Relaxed structures from a DFT study of H on N's site at the threading screw (c-type) dislocation in AlN (P63mc)

They can include metastable forms and reference structures, such as a clean host or a free molecule. Learned potentials proposed many of the starting structures, and made any amorphous part.

The defect in the dipole's cell (Al336HN335), relaxed in r2SCAN:
672
Lattice="17.0646 -18.8737 2.4891 20.2065 18.8737 -2.4891 0 0 9.9566" pbc="T T T"
N 26.644 11.692 -1.423
N 17.376 11.676 -1.332
N 15.82 14.355 -1.327
N 20.459 11.695 -1.208
N 23.552 11.702 -1.24
N 18.902 14.406 -1.105
N 22.003 14.408 -1.056
Al 14.233 9.882 -1.019
Al 26.67 9.891 -0.878
Al 15.801 7.217 -0.821
Al 17.352 9.883 -0.766
Al 15.793 12.551 -0.832
N 20.432 17.112 -0.809
Al 25.109 7.208 -0.748
Al 20.453 9.89 -0.654
Al 23.559 9.898 -0.693
Al 25.118 12.586 -0.68
Al 17.347 4.502 -0.552
Al 18.9 7.19 -0.645
Al 22.005 7.196 -0.619
Al 18.898 12.586 -0.626
Al 22.006 12.59 -0.578
Al 20.451 4.499 -0.46
Al 23.561 4.506 -0.512
Al 17.326 15.274 -0.522
Al 20.446 15.281 -0.399
Al 18.904 1.809 -0.224
Al 22.011 1.81 -0.212
N 4.905 4.512 -0.113
N 31.107 1.838 -0.037
Al 23.529 -0.872 0.143
Al 1.784 0.889 0.076
Al 4.886 0.889 0.082
Al 35.93 0.883 0.112
N 7.974 4.618 0.095
Al 14.126 -0.923 0.202
Al 7.931 0.933 0.246
Al 32.721 0.915 0.211
N 9.328 2.077 0.169
N 32.801 4.506 0.176
Al 26.58 -0.917 0.334
N 9.595 7.209 0.405
Al 15.775 -3.58 0.496
Al 29.567 -1.2 0.521
Al 6.445 3.6 0.477
N 11.07 -4.496 0.597
Al 25.096 -3.585 0.555
N 11.155 4.502 0.589
N 29.677 4.526 0.646
N 11.157 9.893 0.553
N 29.77 -4.528 0.692
Al 11.058 1.502 0.672
Al 12.672 -3.527 0.823
Al 7.975 6.352 0.808
N 12.707 7.2 0.764
Al 26.617 -6.332 0.91
Al 31.274 3.538 0.854
Al 9.441 3.773 0.881
N 28.18 7.212 0.872
N 14.261 9.887 0.883
Al 28.112 -3.711 0.99
N 12.871 1.958 1.04
N 26.631 9.89 1.021
N 7.978 -4.479 1.051
N 31.266 -1.865 1.15
N 14.28 4.549 1.1
N 26.585 4.549 1.127
N 15.817 7.203 1.08
N 25.067 7.215 1.149
N 17.367 9.885 1.133
N 15.827 12.568 1.064
Al 11.135 -6.28 1.174
N 9.561 -1.732 1.216
Al 11.115 6.302 1.17
N 20.451 9.895 1.246
N 23.537 9.908 1.207
N 25.091 12.604 1.222
Al 9.574 -8.983 1.311
Al 29.74 -6.31 1.279
N 4.899 -4.468 1.34
N 28.029 1.924 1.335
N 17.345 4.47 1.348
Al 29.776 6.302 1.258
N 18.901 7.178 1.255
N 21.989 7.19 1.282
Al 12.673 8.993 1.323
N 18.912 12.603 1.273
N 21.999 12.608 1.321
N 20.44 4.473 1.441
N 23.53 4.488 1.389
N 17.371 15.307 1.373
Al 8.018 -6.293 1.546
Al 9.567 -3.613 1.507
N 6.424 -1.768 1.522
Al 28.222 8.998 1.46
Al 14.235 11.674 1.477
N 20.456 15.307 1.499
Al 31.282 -3.642 1.615
N 34.358 -1.749 1.608
N 15.771 1.746 1.583
N 25.041 1.787 1.581
Al 12.701 3.678 1.56
Al 28.172 3.739 1.618
Al 14.235 6.339 1.578
Al 26.644 6.343 1.641
Al 15.79 8.997 1.624
N 3.34 -1.764 1.66
N 18.882 1.767 1.678
N 21.983 1.772 1.691
Al 25.1 9.003 1.717
Al 17.355 11.669 1.746
Al 26.653 11.662 1.661
Al 15.817 14.335 1.739
Al 17.335 6.292 1.816
Al 18.898 8.982 1.8
Al 22.001 8.994 1.834
Al 23.555 11.693 1.839
Al 6.467 -3.603 1.91
Al 29.355 0.806 1.852
Al 15.772 3.604 1.918
Al 20.444 6.292 1.916
Al 23.548 6.306 1.865
Al 20.452 11.686 1.869
N 17.313 -0.931 1.997
N 20.442 -0.923 1.995
N 23.569 -0.92 2.05
N 1.782 0.929 1.977
N 4.89 0.936 1.988
N 35.925 0.932 2.008
Al 25.096 3.627 1.969
Al 18.899 14.379 1.972
Al 22.004 14.383 2.021
Al 3.354 -3.594 2.068
N 14.102 -0.976 2.122
N 7.936 0.946 2.11
N 32.721 0.979 2.127
Al 18.883 3.599 2.081
Al 21.992 3.604 2.098
Al 7.878 -0.881 2.219
N 26.694 -0.91 2.213
Al 32.743 -0.922 2.227
Al 10.671 -0.717 2.199
Al 14.138 0.945 2.19
N 18.855 -14.375 2.32
N 18.883 -3.61 2.267
N 22.007 -3.606 2.294
Al 4.885 -0.905 2.328
Al 17.319 0.909 2.342
Al 26.517 0.928 2.285
Al 20.443 17.073 2.265
N 15.725 -14.378 2.404
N 20.438 -6.29 2.446
N 15.76 -3.618 2.391
Al 1.784 -0.905 2.364
Al 35.93 -0.908 2.355
Al 20.432 0.911 2.381
Al 23.525 0.923 2.386
N 10.966 1.001 2.431
N 6.464 3.626 2.383
N 17.306 -11.688 2.504
N 20.421 -11.675 2.481
N 18.873 -8.987 2.518
N 17.323 -6.299 2.493
N 25.136 -3.597 2.458
N 23.521 -11.638 2.606
N 15.764 -9.002 2.625
N 21.984 -8.97 2.557
N 23.56 -6.287 2.551
N 14.188 -11.679 2.676
N 25.107 -8.979 2.744
N 14.212 -6.336 2.688
N 12.643 -3.678 2.728
Al 15.75 -1.768 2.732
Al 18.882 -1.78 2.673
Al 22.003 -1.776 2.7
Al 3.339 1.785 2.664
N 9.546 3.699 2.74
N 8.02 6.33 2.708
Al 20.41 -15.291 2.846
N 26.676 -6.287 2.811
Al 25.135 -1.76 2.837
Al 6.425 1.79 2.769
Al 34.37 1.769 2.754
N 31.253 3.667 2.753
Al 17.3 -15.294 2.858
N 12.642 -8.987 2.876
Al 20.443 -4.472 2.923
N 28.267 -3.59 2.877
Al 14.184 -15.3 3.011
Al 18.868 -12.596 3.024
N 11.072 -11.668 2.978
Al 17.336 -4.478 2.97
Al 23.558 -4.467 3.019
Al 9.485 1.853 3.043
Al 4.898 4.489 2.962
Al 15.762 -12.599 3.118
Al 21.966 -12.581 3.077
Al 17.331 -9.899 3.138
Al 20.428 -9.883 3.107
Al 18.887 -7.182 3.072
Al 21.987 -7.168 3.106
N 11.087 -6.295 3.075
N 11.156 6.277 3.071
Al 23.518 -9.86 3.227
N 9.535 -8.979 3.209
Al 15.793 -7.205 3.19
N 29.789 -6.288 3.184
Al 14.248 -4.536 3.175
Al 7.97 4.526 3.226
Al 32.863 4.515 3.224
N 29.734 6.317 3.16
N 12.71 8.97 3.223
Al 14.226 -9.893 3.314
Al 25.09 -7.176 3.29
Al 26.653 -4.471 3.309
Al 12.731 -1.955 3.315
Al 28.36 -1.766 3.285
Al 31.339 1.903 3.26
Al 12.659 -12.591 3.357
N 7.958 -6.322 3.446
N 9.426 -3.718 3.377
H 30.074 -1.366 3.359
N 28.191 9.002 3.36
N 14.273 11.665 3.376
Al 26.634 -9.874 3.482
Al 12.682 -7.198 3.471
N 31.386 -3.606 3.52
N 12.669 3.523 3.458
N 28.097 3.75 3.48
N 14.249 6.27 3.473
N 26.607 6.343 3.542
Al 9.562 7.194 3.476
N 15.813 8.97 3.522
Al 11.123 -9.888 3.611
Al 28.195 -7.186 3.6
N 29.581 1.143 3.626
N 25.081 9.006 3.617
Al 11.124 9.886 3.632
N 17.383 11.662 3.642
N 26.636 11.68 3.561
N 15.866 14.34 3.625
Al 11.104 -4.507 3.662
Al 11.07 4.496 3.687
Al 29.765 4.537 3.744
N 17.351 6.265 3.715
N 18.913 8.969 3.699
N 22 8.988 3.735
N 23.55 11.706 3.739
Al 9.569 -7.199 3.831
Al 29.768 -4.513 3.79
N 6.428 -3.57 3.819
N 10.967 -1.372 3.796
N 15.788 3.561 3.809
N 20.448 6.273 3.816
N 23.535 6.287 3.766
N 20.462 11.69 3.77
N 25.074 3.593 3.876
Al 12.661 7.187 3.853
Al 28.217 7.215 3.944
N 18.921 14.393 3.873
N 22.011 14.409 3.923
N 3.34 -3.566 3.968
N 18.889 3.572 3.979
N 21.985 3.577 3.998
Al 14.229 9.874 3.963
N 7.902 -0.864 4.066
N 32.838 -0.853 4.138
N 14.129 0.866 4.105
N 26.524 0.887 4.13
Al 26.662 9.887 4.105
Al 15.808 12.541 4.141
Al 7.968 -4.587 4.166
Al 9.287 -2.049 4.202
N 4.877 -0.872 4.228
N 17.314 0.876 4.235
Al 27.967 2.018 4.169
Al 14.198 4.485 4.154
Al 26.615 4.598 4.25
Al 15.777 7.185 4.157
Al 25.09 7.228 4.236
Al 17.347 9.869 4.211
N 20.462 17.109 4.167
N 1.79 -0.874 4.263
N 35.959 -0.871 4.25
N 20.431 0.882 4.279
N 23.521 0.889 4.285
Al 12.466 1.767 4.264
Al 18.888 7.183 4.332
Al 20.449 9.887 4.324
Al 23.552 9.904 4.287
Al 25.118 12.59 4.299
Al 4.9 -4.495 4.418
Al 31.331 -1.909 4.385
Al 17.316 4.491 4.424
Al 21.994 7.198 4.361
Al 18.903 12.576 4.352
Al 22.007 12.591 4.401
Al 20.435 4.498 4.518
Al 23.541 4.511 4.466
Al 17.356 15.259 4.457
N 15.814 -1.823 4.627
N 18.905 -1.809 4.572
N 22.021 -1.805 4.599
N 3.371 1.813 4.565
Al 15.712 1.801 4.603
N 34.439 1.828 4.648
Al 20.458 15.279 4.579
N 20.416 -15.258 4.747
Al 3.341 -1.802 4.744
Al 6.428 -1.802 4.657
N 25.161 -1.804 4.735
Al 34.387 -1.803 4.658
N 6.51 1.812 4.671
Al 18.866 1.807 4.748
Al 25.072 1.83 4.721
N 17.298 -15.26 4.758
N 20.457 -4.493 4.824
Al 21.978 1.814 4.777
N 14.173 -15.256 4.906
N 18.871 -12.576 4.924
N 17.342 -4.505 4.87
N 23.584 -4.491 4.923
N 9.692 1.859 4.9
N 4.931 4.502 4.865
N 15.753 -12.575 5.018
N 21.982 -12.566 4.978
N 17.329 -9.895 5.038
N 20.438 -9.879 5.008
N 18.892 -7.191 4.973
N 22.006 -7.18 5.007
N 23.546 -9.868 5.126
N 15.792 -7.227 5.089
N 14.273 -4.611 5.071
N 12.917 -2.071 5.148
Al 17.357 -0.883 5.069
Al 20.455 -0.882 5.07
Al 23.569 -0.874 5.116
Al 1.81 0.889 5.054
Al 4.926 0.886 5.071
Al 35.985 0.888 5.084
N 31.519 2.058 5.074
N 8.052 4.516 5.116
N 32.884 4.597 5.124
Al 17.292 -17.091 5.161
N 14.207 -9.881 5.214
N 25.121 -7.192 5.187
N 26.705 -4.502 5.194
N 28.358 -1.785 5.167
Al 14.313 -0.927 5.227
Al 8.121 0.927 5.175
Al 32.936 0.93 5.248
N 12.64 -12.549 5.251
Al 18.9 -3.577 5.346
Al 26.722 -0.9 5.284
Al 18.861 -14.394 5.397
N 26.668 -9.887 5.38
N 12.653 -7.2 5.373
Al 22.007 -3.573 5.371
N 9.608 7.193 5.373
Al 15.753 -14.398 5.48
N 11.092 -9.879 5.511
N 28.239 -7.202 5.497
Al 20.442 -6.273 5.524
Al 15.801 -3.595 5.458
Al 25.116 -3.572 5.547
Al 29.857 1.363 5.538
Al 6.471 3.583 5.471
N 11.156 9.876 5.53
Al 17.324 -11.698 5.581
Al 20.421 -11.685 5.558
Al 18.883 -8.985 5.595
Al 21.979 -8.971 5.637
Al 17.345 -6.286 5.567
Al 23.547 -6.272 5.63
N 11.092 -4.495 5.562
Al 11.187 -1.497 5.649
N 11.177 4.498 5.58
N 29.743 4.532 5.635
Al 14.224 -11.682 5.749
Al 23.51 -11.666 5.692
Al 15.794 -9.005 5.705
N 9.54 -7.191 5.731
N 29.829 -4.516 5.675
N 12.704 7.185 5.75
Al 25.084 -8.981 5.82
Al 14.273 -6.346 5.781
Al 9.575 3.528 5.803
Al 8.014 6.295 5.779
N 28.188 7.219 5.844
Al 26.649 -6.286 5.879
Al 12.805 -3.768 5.857
Al 28.22 -3.558 5.906
Al 31.418 3.721 5.895
N 14.262 9.873 5.861
Al 12.68 -8.991 5.954
N 9.374 -1.953 6.014
N 28.085 1.943 5.993
N 14.268 4.481 6.036
N 26.644 9.909 6.004
N 15.849 12.527 6.038
Al 11.124 -11.672 6.063
Al 11.133 -6.296 6.139
N 7.966 -4.543 6.071
N 26.619 4.553 6.147
N 15.811 7.181 6.053
N 25.08 7.217 6.135
N 17.372 9.866 6.11
N 12.685 1.736 6.201
Al 11.112 6.281 6.16
Al 29.781 6.312 6.237
N 18.905 7.173 6.233
N 20.456 9.892 6.225
N 23.544 9.911 6.187
N 25.103 12.615 6.198
Al 9.576 -8.984 6.287
Al 29.745 -6.3 6.273
N 4.9 -4.462 6.319
N 31.422 -1.86 6.252
N 17.347 4.472 6.326
N 21.997 7.187 6.262
Al 12.674 8.98 6.302
N 18.919 12.593 6.253
N 22.006 12.608 6.301
N 20.449 4.472 6.419
N 23.548 4.478 6.367
Al 28.229 9.006 6.438
Al 14.238 11.661 6.448
N 17.379 15.289 6.361
Al 8.012 -6.332 6.548
Al 9.544 -3.673 6.533
N 15.82 1.773 6.508
Al 12.68 3.617 6.491
Al 28.211 3.654 6.546
Al 14.23 6.295 6.532
N 20.465 15.306 6.478
Al 31.347 -3.695 6.597
N 3.361 -1.76 6.645
N 34.444 -1.777 6.561
N 6.474 -1.74 6.554
N 18.901 1.77 6.649
N 25.138 1.76 6.619
Al 26.663 6.346 6.633
Al 15.789 8.981 6.597
Al 26.677 11.695 6.638
N 22.009 1.772 6.676
Al 25.11 9.011 6.697
Al 17.367 11.647 6.726
Al 15.847 14.274 6.734
Al 17.338 6.291 6.794
Al 23.559 6.301 6.842
Al 18.904 8.975 6.779
Al 22.008 8.993 6.813
Al 20.46 11.683 6.848
Al 23.566 11.698 6.816
Al 6.474 -3.597 6.889
Al 30.031 -0.937 6.946
Al 15.779 3.608 6.896
Al 20.45 6.29 6.894
N 17.354 -0.93 6.975
N 20.458 -0.922 6.972
N 23.573 -0.927 7.013
N 1.813 0.93 6.956
N 4.936 0.937 6.967
N 35.982 0.933 6.988
Al 25.123 3.615 6.953
Al 18.911 14.372 6.951
Al 22.015 14.385 7
N 17.321 -17.058 7.06
Al 3.361 -3.591 7.051
N 14.308 -0.942 7.093
N 32.941 0.93 7.11
N 8.145 0.982 7.096
Al 18.892 3.601 7.056
Al 22.005 3.603 7.08
N 18.894 -3.61 7.247
N 26.734 -0.958 7.193
Al 8.106 -0.939 7.163
Al 32.934 -0.907 7.241
Al 11.576 0.717 7.183
N 30.035 0.789 7.212
Al 14.367 0.885 7.203
Al 26.784 0.959 7.223
Al 20.456 17.072 7.246
N 18.872 -14.374 7.298
N 22.008 -3.608 7.272
Al 1.808 -0.903 7.344
Al 4.925 -0.903 7.311
Al 35.976 -0.907 7.334
Al 17.358 0.911 7.316
N 15.756 -14.365 7.381
N 20.442 -6.295 7.425
N 15.782 -3.62 7.364
N 25.124 -3.612 7.445
N 11.277 -1 7.412
Al 20.454 0.912 7.357
Al 23.574 0.914 7.352
N 6.487 3.622 7.367
N 17.318 -11.683 7.482
N 20.432 -11.681 7.46
N 18.879 -8.989 7.496
N 21.991 -8.983 7.537
N 17.331 -6.301 7.468
N 23.557 -6.297 7.53
N 23.543 -11.675 7.589
N 15.772 -8.993 7.605
Al 3.368 1.786 7.64
N 14.211 -11.65 7.65
N 25.104 -9.002 7.718
N 14.228 -6.323 7.681
N 12.7 -3.695 7.717
Al 18.903 -1.78 7.655
Al 22.008 -1.777 7.675
Al 6.498 1.772 7.705
N 9.604 3.682 7.708
N 8.033 6.338 7.671
Al 17.321 -15.292 7.837
Al 20.427 -15.292 7.824
N 26.657 -6.343 7.772
N 28.213 -3.727 7.785
Al 15.82 -1.785 7.753
Al 25.117 -1.758 7.788
Al 34.436 1.78 7.767
N 31.307 3.629 7.759
N 12.647 -8.976 7.855
Al 17.347 -4.484 7.945
Al 20.447 -4.477 7.902
Al 4.91 4.482 7.943
Al 14.221 -15.28 7.976
Al 18.877 -12.595 8.003
N 11.087 -11.653 7.965
N 11.091 -6.271 8.041
Al 23.548 -4.476 8.002
Al 12.76 -1.85 8.024
Al 31.31 1.751 8.017
Al 15.775 -12.589 8.094
Al 21.977 -12.593 8.058
Al 17.336 -9.896 8.118
Al 20.431 -9.888 8.086
Al 18.891 -7.185 8.051
Al 21.987 -7.178 8.085
N 11.16 6.298 8.062
N 29.733 6.278 8.135
Al 23.525 -9.887 8.204
N 9.54 -8.961 8.188
Al 15.803 -7.2 8.178
N 29.783 -6.315 8.17
Al 14.276 -4.521 8.203
Al 7.998 4.538 8.155
Al 32.881 4.487 8.239
N 12.712 8.98 8.202
Al 12.695 -12.543 8.344
Al 14.236 -9.876 8.295
Al 25.077 -7.206 8.265
Al 26.621 -4.549 8.261
Al 28.091 -1.991 8.329
Al 9.516 1.959 8.293
N 28.196 8.989 8.338
N 14.27 11.667 8.348
Al 12.685 -7.187 8.445
N 7.998 -6.264 8.443
N 9.577 -3.519 8.431
N 12.822 3.722 8.361
N 14.29 6.325 8.433
Al 26.633 -9.893 8.457
N 31.439 -3.759 8.465
N 28.178 3.528 8.467
N 26.641 6.297 8.527
Al 9.563 7.196 8.459
N 15.823 8.99 8.497
Al 11.126 -9.874 8.593
Al 28.187 -7.205 8.579
Al 11.143 4.51 8.646
N 25.093 8.995 8.594
Al 11.122 9.879 8.609
Al 11.175 -4.491 8.66
N 29.85 -1.448 8.651
Al 29.795 4.483 8.707
N 17.363 6.276 8.696
N 23.547 6.28 8.741
N 18.916 8.975 8.679
N 22.004 8.987 8.713
Al 9.586 -7.181 8.822
Al 29.751 -4.524 8.751
N 6.458 -3.555 8.78
N 11.28 1.374 8.778
N 15.819 3.575 8.805
N 25.094 3.577 8.847
N 20.457 6.274 8.794
Al 12.679 7.202 8.82
N 3.356 -3.565 8.949
Al 28.23 7.2 8.93
N 18.909 3.573 8.955
N 22.002 3.576 8.978
Al 8.047 -4.479 9.125
N 8.114 -0.86 9.078
N 32.902 -0.9 9.113
N 14.345 0.867 9.05
Al 31.485 -2.057 9.239
Al 9.777 -1.761 9.235
N 1.805 -0.875 9.243
N 4.928 -0.87 9.205
N 35.972 -0.877 9.235
N 17.37 0.877 9.215
N 23.561 0.878 9.245
N 26.713 0.874 9.15
Al 12.959 2.052 9.185
Al 26.665 4.525 9.196
Al 14.279 4.591 9.152
N 20.457 0.881 9.256
Al 4.929 -4.484 9.394
Al 28.204 1.904 9.439
N 3.339 1.814 9.539
Al 6.531 -1.795 9.575
N 18.877 -1.807 9.556
N 21.993 -1.806 9.577
N 6.431 1.829 9.601
Al 15.818 1.808 9.644
Al 25.134 1.815 9.638
N 17.314 -15.257 9.739
N 20.43 -15.257 9.724
Al 3.372 -1.799 9.715
N 15.738 -1.808 9.655
N 25.076 -1.812 9.688
Al 34.416 -1.812 9.665
N 34.336 1.803 9.672
N 17.316 -4.498 9.849
N 20.441 -4.493 9.803
N 14.199 -15.255 9.881
N 18.873 -12.573 9.903
N 23.56 -4.5 9.903
N 12.558 -1.856 9.881
N 15.757 -12.57 9.996
N 21.986 -12.572 9.958
N 17.321 -9.886 10.018
N 20.433 -9.88 9.987
N 18.88 -7.188 9.953
N 21.994 -7.184 9.985
Al 17.322 -17.088 10.144
N 23.539 -9.876 10.102
N 15.767 -7.199 10.075
N 14.195 -4.515 10.094
Al 17.32 -0.88 10.059
Al 20.435 -0.881 10.051
N 12.647 -12.568 10.244
N 14.203 -9.88 10.195
N 25.097 -7.221 10.165
N 26.634 -4.598 10.163
N 27.943 -2.075 10.156
N 12.638 -7.194 10.343
Al 18.883 -3.576 10.324
Al 18.871 -14.392 10.376
N 26.664 -9.891 10.359
Al 21.992 -3.575 10.35
Al 15.764 -14.391 10.457
Al 20.423 -11.686 10.536
N 11.089 -9.886 10.491
N 28.223 -7.217 10.48
Al 17.333 -6.279 10.55
Al 20.434 -6.273 10.503
Al 17.324 -11.692 10.56
Al 18.879 -8.982 10.574
Al 21.975 -8.973 10.613
Al 23.537 -6.279 10.606
Al 14.225 -11.684 10.734
Al 23.515 -11.67 10.662
Al 15.782 -8.99 10.685
N 9.543 -7.186 10.719
Al 25.074 -8.995 10.799
Al 14.231 -6.294 10.753
Al 12.675 -8.985 10.933
Al 11.12 -11.686 11.038
N 17.282 -17.064 12.045
